Computed values

RbAg2CuS2 (I4/mmm) / HSE06 / wavenumber of the lowest-lying optical phonon at the Brillouin zone centre (negative if imaginary) -31.68 cm-1
Cd2SeTe (I-42d), at 2 GPa / SevenNet-0+D3(BJ) (machine-learned potential) / wavenumber of the lowest-lying optical phonon at the Brillouin zone centre (negative if imaginary) 23.44 cm-1
BiSbIn2O6 (Pmn21), -1% uniaxial strain along [001] / PBEsol / wavenumber of the lowest-lying optical phonon at the Brillouin zone centre (negative if imaginary) 69.48 cm-1 / mean clamped-ion dielectric constant 6.353 / direction-averaged n(0) 2.521
LaIrZn (P-6m2, No. 187), +1.6% strain applied along the [1-100] axis / HSE06 / wavenumber of the lowest-lying optical phonon at the Brillouin zone centre (negative if imaginary) 61.46 cm-1